rhombohedral barium scandium tungsten oxide (Ba2ScWO6) (space group R-3m) | r2SCAN+U and HSE06 | ion-clamped dielectric constant: 5.95 | ionic dielectric constant: 24.1 | index of refraction: 2.44 | birefringence: 0.092 | reflectivity below the band gap: 0.175 | electronic polarisability: 20.5 Å³ per formula unit
10H-zinc sulfide | HSE06 hybrid DFT | ion-clamped dielectric constant: 5.13 | index of refraction: 2.27 | birefringence: 0.005 | reflectivity below the band gap: 0.150 | electronic polarisability: 5.42 Å³ per formula unit [expt.: ZnS (phase not stated): electronic permittivity = 5.17, refractive index = 2.356 (298 K); ZnS (wurtzite, P63mc): size of the birefringence = 0.004 (single crystal, at 1400 nm)]
orthorhombic potassium copper niobium selenide (K2CuNbSe4) (space group Fddd) | HSE06 hybrid DFT | ion-clamped dielectric constant: 4.83 | index of refraction: 2.20 | birefringence: 0.350 | reflectivity below the band gap: 0.140 | electronic polarisability: 30.4 Å³ per formula unit
rhombohedral lithium osmium fluoride (LiOsF6) (space group R-3) | HSE06 hybrid DFT | ion-clamped dielectric constant: 2.33 | index of refraction: 1.53 | birefringence: 0.003 | reflectivity below the band gap: 0.043 | electronic polarisability: 7.33 Å³ per formula unit
CaAg2RuF8 (space group P2/m) | r2SCAN and HSE06 (remark: has imaginary modes) | ion-clamped dielectric constant: 2.81 | index of refraction: 1.68 | birefringence: 0.173 | reflectivity below the band gap: 0.064 | electronic polarisability: 15.6 Å³ per formula unit | highest infrared-active longitudinal optical mode frequency: 660 cm-1
MgScInS4 (space group Imma) | r2SCAN meta-GGA | ion-clamped dielectric constant: 6.18 | ionic dielectric constant: 7.24 | index of refraction: 2.49 | birefringence: 0.035 | reflectivity below the band gap: 0.182 | electronic polarisability: 23.1 Å³ per formula unit
orthorhombic bismuth dioxide (space group Pnna) | HSE06 hybrid DFT | ion-clamped dielectric constant: 5.70 | index of refraction: 2.39 | birefringence: 0.140 | reflectivity below the band gap: 0.168 | electronic polarisability: 6.51 Å³ per formula unit
trigonal neodymium oxyselenide (space group P-3m1) | r2SCAN meta-GGA | ion-clamped dielectric constant: 5.20 | ionic dielectric constant: 8.50 | index of refraction: 2.28 | birefringence: 0.013 | reflectivity below the band gap: 0.152 | electronic polarisability: 13.6 Å³ per formula unit
orthorhombic CaYAgTe2Se (space group Cmcm) | r2SCAN and r2SCAN+rVV10 | ion-clamped dielectric constant: 8.43 | ionic dielectric constant: 10.7 | index of refraction: 2.90 | birefringence: 0.096 | reflectivity below the band gap: 0.238 | electronic polarisability: 27.8 Å³ per formula unit
triclinic Er2(C2O4)(HPO3)2·4H2O (space group P-1) | HSE06 hybrid DFT | ion-clamped dielectric constant: 2.53 | index of refraction: 1.59 | birefringence: 0.083 | reflectivity below the band gap: 0.052 | electronic polarisability: 24.5 Å³ per formula unit
keatite (silica) (space group P43212) | r2SCAN meta-GGA | ion-clamped dielectric constant: 2.27 | ionic dielectric constant: 2.07 | index of refraction: 1.51 | birefringence: 0.010 | reflectivity below the band gap: 0.041 | electronic polarisability: 2.90 Å³ per formula unit [expt.: SiO2 (amorphous): electronic permittivity = 2.25; SiO2 (amorphous, fused silica glass): refractive index = 1.458 (at 589 nm); SiO2 (quartz, P3121): size of the birefringence = 0.009 (amethyst quartz)]
rhombohedral AlGeSe (space group R-3m) | HSE06 hybrid DFT | ion-clamped dielectric constant: 7.38 | index of refraction: 2.72 | birefringence: 0.415 | reflectivity below the band gap: 0.213 | electronic polarisability: 11.8 Å³ per formula unit
orthorhombic SrAsF5 (space group Pbcm) | r2SCAN meta-GGA | ion-clamped dielectric constant: 2.41 | ionic dielectric constant: 10.4 | index of refraction: 1.55 | birefringence: 0.070 | reflectivity below the band gap: 0.047 | electronic polarisability: 7.93 Å³ per formula unit
K3InP2 (space group Ibam) | HSE06 hybrid DFT | ion-clamped dielectric constant: 5.56 | index of refraction: 2.36 | birefringence: 0.282 | reflectivity below the band gap: 0.163 | electronic polarisability: 26.6 Å³ per formula unit
rhombohedral LuSF (space group R-3m) | r2SCAN meta-GGA | ion-clamped dielectric constant: 4.60 | ionic dielectric constant: 8.95 | index of refraction: 2.14 | birefringence: 0.016 | reflectivity below the band gap: 0.133 | electronic polarisability: 7.15 Å³ per formula unit
monoclinic silver lead bromide (AgPb2Br5) (space group C2/c) | HSE06 hybrid DFT | ion-clamped dielectric constant: 5.40 | index of refraction: 2.32 | birefringence: 0.084 | reflectivity below the band gap: 0.159 | electronic polarisability: 32.8 Å³ per formula unit